Formula; System; Method; Remark; Lower limit of log10 of the uptake rate on Mo(110) divided by that on Si3N4 terminated with H at 250 °C; Lower limit of log10 of the uptake rate on Mo(110) divided by that on Si3N4 terminated with H at 400 °C; Lower limit of log10 of the uptake rate on Mo(110) divided by that on Si3N4 terminated with H at 550 °C; Upper limit of log10[r(Mo(110))/r(H-terminated Si3N4)] at 250 °C; Upper limit of log10[r(Mo(110))/r(H-terminated Si3N4)] at 400 °C; Upper limit of log10[r(Mo(110))/r(H-terminated Si3N4)] at 550 °C
bare Mo(110) versus β-Si3N4(0001) with 6.0 Si-H and 6.0 NH per nm²; initial uptake of MoF6 with no inhibitor, precursor at 10 Pa; transition-state theory on rev-vdW-DF2//r2SCAN+rVV10 (no better than guessing on published processes); "this method missed its lab check on sticking probabilities; first steps on ideal surfaces, not a film's selectivity; the limits are for a further step that takes 1 s or no time; this approach missed its lab check on selectivity; uptake on H-terminated Si3N4 is rough; uptake on Mo(110) may be too high"; 9.6; 8.3; 7.5; 21.0; 20.1; 19.5